{"formula": "intermetallic Ni6IrPt", "sg": "No. 123", "xc": "PBEsol+DMFT", "long-time d-shell moment in the paramagnet (maximum over sites) [μ_B]": 0.285, "largest instantaneous d-shell moment m_inst [μ_B]": 1.063, "m*/m_band": 1.688}
{"formula": "intermetallic CoPtAgCu", "sg": "No. 25", "case": "constrained to the CoNiAgCu lattice", "xc": "PBEsol+DMFT", "long-time d-shell moment in the paramagnet (maximum over sites) [μ_B]": 1.215, "largest instantaneous d-shell moment m_inst [μ_B]": 1.712, "m*/m_band": 3.122}
{"formula": "ordered Ta0.75Nb0.25FeCoGa", "sg": "No. 215", "case": "(111) in-plane biaxial strain of -1.5%", "xc": "PBEsol+DMFT", "long-time d-shell moment in the paramagnet (maximum over sites) [μ_B]": 0.552, "largest instantaneous d-shell moment m_inst [μ_B]": 1.733, "m*/m_band": 1.790}
{"formula": "tantalum rhodium boride TaRh2B4", "sg": "No. 71", "case": "constrained to the TaCo2B4 lattice", "xc": "PBEsol+DMFT", "long-time d-shell moment in the paramagnet (maximum over sites) [μ_B]": 0.044, "largest instantaneous d-shell moment m_inst [μ_B]": 1.240, "m*/m_band": 1.043}